Computed values

Calculations on K1 S2 Se1 Sn1 (space group P1, No. 1) with rev-vdW-DF2 (remark: doubtful: it includes the strain energy of another functional's geometry) yield a mixing enthalpy with respect to P-1 KSnS3 and P-1 KSnSe3 of 9.920 meV/atom.